DFT results

crystal	space group	system	theory	remark	result
NiCoIr2	I-4m2	(100) slab, d_slab = 7.2 Å	BEEF-vdW	-	work function 5.38 eV
MgCaSb	I4/mmm	(100) slab, d_slab = 4.4 Å	PBEsol	-	electron affinity 3.28 eV
RhIrTa	P6_3/mmc	(10-10) slab, d_slab = 3.8 Å	PBEsol	-	surface energy 2.56 J/m2
AlCu3Ag2	P2/m	(001) slab, d_slab = 13.1 Å	LDA	-	work function 5.06 eV
ZrSn2S2Se4	C2/m	-	r2SCAN+D3(BJ)	-	volume 25.2 Å³/atom
CuAu	R-3m	(11-20) slab, d_slab = 12.7 Å	EAM (force field)	-	surface energy 1.66 J/m2
SrPSe3	P21/c	-	MACE-MPA-0 (machine-learned potential)	-	energy of formation -0.98 eV/atom
LiRbTe	P4/nmm	point defect Cs_Rb, on 1 of 16 sublattice sites	SevenNet-l3i5 (machine-learned potential)	-	substitution energy 0.02 eV
Mg5SSe4	Immm	-	PET-OMat-S (machine-learned potential)	-	bulk modulus 63 GPa
YLaSbO2	I4mm	neutral point defect B_i, 25-atom simulation cell, with respect to the elemental phases	PBEsol	-	defect formation energy 1.70 eV
AlInZr2	I4/mmm	-	PET-OMat-S (machine-learned potential)	-	bulk modulus 96 GPa
Al2InIr3	P4/mmm	-	HLE17	doubtful	density of states within about 0.4 eV of the Fermi level 0.254 states/eV per atom
Zn2Cd3Te5	I-4m2	(100) slab, d_slab = 4.5 Å	HSE06	-	ionization energy 5.82 eV
In2TaTi3	P4/mmm	-	rVV10	-	calculated band gap 0.00 eV
CoLi3O	R-3m	-	PBEsol	-	volume 11.5 Å³/atom
GaAuSe2	Pna2_1	(100) slab, d_slab = 10.1 Å	r2SCAN	doubtful: this method may have relaxed the cell to another structure than the given one	ionization energy 5.62 eV
Sn2RbKO3	R-3m	-	r2SCAN	-	volume 22.3 Å³/atom
ZnPt6Sb	P4/mmm	neutral point defect C_i, 32-atom simulation cell, with respect to the elemental phases	PBEsol	-	defect formation energy 2.54 eV
Ga5MnSc6	Immm	(001) slab, d_slab = 6.9 Å	HSE06	-	density of states within about 0.2 eV of the Fermi level 0.416 states/eV per atom
Mo2Ti4Ge5	C2/c	point defect Al_Ge (next to 2 Ge, 4 Mo and 5 Ti), on 1 of 20 sublattice sites	PBEsol	-	substitution energy 0.35 eV
Al2In2PAs3	P3m1	(11-20) slab, d_slab = 10.3 Å	WC	-	electron affinity 3.78 eV
Sc8P3S4O	R-3m	point defect I_S (site 1 of 2), on 1 of 8 sublattice sites	LDA	doubtful: it includes the strain energy of another functional's geometry	substitution energy 1.68 eV
SnIn3	Pm-3m	-	HSEsol	doubtful	density of states within about 0.4 eV of the Fermi level 0.491 states/eV per atom
AlGa5P3Sb3	Pmm2	neutral point defect V_P (site 2 of 3), periodic cell with 24 atoms	r2SCAN	-	calculated gap between filled and empty levels 0.000 eV
Ag2Zn3Ga2	C2/m	(001) surface, 19.6 Å film	PBEsol	-	surface energy 0.76 J/m2
Zr3Hf2N4	P-3m1	(10-10) slab, d_slab = 11.1 Å	BEEF-vdW	-	work function 3.80 eV
Ge2SeO3	P2_1	-	PBEsol	-	volume 18.1 Å³/atom
CuPdZrMg	F-43m	-	PBEsol	-	density of states within about 0.4 eV of the Fermi level 0.659 states/eV per atom
MgNb2Ir3	P4/mmm	neutral Ir-on-Mg antisite, 24-atom cell	r2SCAN+SOC	-	density of states within about 0.4 eV of the Fermi level 0.861 states/eV per atom
ZrBrCl	-	Se substituting for Cl in a sheet, 12.5% Se	r2SCAN	doubtful	electron affinity 4.23 eV
Ta2CN	P-6m2	-	HSE06	-	density of states within about 0.4 eV of the Fermi level 0.414 states/eV per atom
InCuAgPd2	R3m	point defect Bi_Ag, on 1 of 7 sublattice sites	HISS	-	density of states within about 0.4 eV of the Fermi level 0.282 states/eV per atom